Task: estimate the r2SCAN+rVV10 result for one F atom on free-standing graphene with a divacancy (where it lands).
Answer: distance d from the membrane midplane 1.64 Å, Bader charge on F -0.62 e, m_F within the PAW augmentation sphere 0.00 Bohr magnetons, distance from the guest F to the nearest C atom in the sheet 1.43 Å and largest sheet-atom displacement 0.39 Å

Task: estimate the r2SCAN+rVV10 result for one Sn atom on suspended single-layer 1H-WSe<sub>2</sub> with two adjacent Se2 double vacancies, each an empty column (at its adsorption site) (remark: this method missed its lab check).
Answer: vertical distance from the sheet midplane 2.36 Å

Task: estimate the r2SCAN+rVV10 result for one Br atom + pristine 1L-MoS<sub>2</sub> (1H phase, no substrate) (at its landing site).
Answer: distance d from the membrane midplane 4.10 Å, Bader charge on Br -0.24 e, m_Br within the PAW augmentation sphere 0.41 Bohr magnetons, distance from the guest Br to the nearest S atom in the sheet 2.59 Å, largest sheet-atom displacement 0.05 Å and net spin moment 1 Bohr magnetons

Q: What does r2SCAN+rVV10 give for one Se guest atom on suspended monolayer graphene with a V<sub>2</sub> vacancy in which the 4 rim carbons are replaced by O (transition-state structure for through-plane transport) (remark: bonds of the sheet break open)?
A: The distance d from the membrane midplane is 0.24 Å, the Bader charge on Se is 0.39 e, the m_Se within the PAW augmentation sphere is 0.00 Bohr magnetons, the distance from the guest Se to the nearest C atom in the sheet is 1.81 Å, the largest sheet-atom displacement is 2.90 Å and the substrate deformation energy is 5.00 eV.

Q: What does r2SCAN+rVV10 give for one S atom on free-standing monolayer 1H-WS2 with two S vacancies, one in each face and as close as they can be (at its landing site)?
A: The distance d from the membrane midplane is 1.66 Å, the Bader charge on S is -0.72 e, the m_S within the PAW augmentation sphere is 0.00 Bohr magnetons, the distance from the guest S to the nearest W atom in the sheet is 2.38 Å, the largest sheet-atom displacement is 0.14 Å and the net spin moment is 0.00 Bohr magnetons.

Q: What does r2SCAN+rVV10 give for one B atom on free-standing monolayer h-BN with a four-atom hole (one N and its three neighbours) (where it lands) (remark: bonds of the sheet break open)?
A: The distance d from the membrane midplane is 0.01 Å, the Bader charge on B is 2.20 e, the m_B within the PAW augmentation sphere is 0.00 Bohr magnetons, the distance from the guest B to the nearest N atom in the sheet is 1.33 Å, the largest sheet-atom displacement is 0.48 Å and the net spin moment is 3 Bohr magnetons.

Q: What does r2SCAN+rVV10 give for a single H atom on free-standing monolayer 1H-WS<sub>2</sub> with two S vacancies, one per face, as close together as possible (at its landing site)?
A: The distance d from the membrane midplane is 1.01 Å, the Bader charge on H is -0.44 e, the m_H within the PAW augmentation sphere is 0.00 Bohr magnetons, the distance from the guest H to the nearest W atom in the sheet is 1.93 Å, the largest sheet-atom displacement is 0.11 Å and the net spin moment is 1 Bohr magnetons.

Task: estimate the r2SCAN+rVV10 result for one P atom + pristine 1L-MoS<sub>2</sub> (1H phase, no substrate) (at a site where it displaces an atom of the sheet) (remark: bonds of the sheet break open).
Answer: distance d from the membrane midplane 1.56 Å, distance to the centre of the defect measured parallel to the sheet 1.77 Å, distance from the guest P to the nearest S atom in the sheet 1.93 Å and distance from the guest P to the nearest Mo atom in the sheet 2.41 Å

Q: What does r2SCAN+rVV10 give for one S atom on free-standing graphene with a six-atom hole (one ring) whose 6 rim atoms each carry one F (where it lands)?
A: The distance d from the membrane midplane is 1.82 Å, the Bader charge on S is -0.01 e, the m_S within the PAW augmentation sphere is 0.00 Bohr magnetons, the distance from the guest S to the nearest C atom in the sheet is 1.81 Å, the largest sheet-atom displacement is 0.74 Å and the net spin moment is 0.00 Bohr magnetons.

Q: What does r2SCAN+rVV10 give for one Ta atom on free-standing pristine monolayer 1H-WSe2, at 4% biaxial tension (at its deepest site)?
A: The vertical distance from the sheet midplane is 0.00 Å, the Bader charge of Ta is 1.42 e, the Hirshfeld spin moment of Ta is 0.16 Bohr magnetons, the net magnetic moment (spin) is 1 Bohr magnetons, the minimum Ta–Se distance is 2.55 Å and the minimum Ta–W distance is 2.63 Å.